- rhombohedral Sb2Se2SnTe2 (space group R3m), lithium-on-tin substitution, 1 out of 4: rVV10 theoretical highest occupied to lowest unoccupied eigenvalue gap 0.000 eV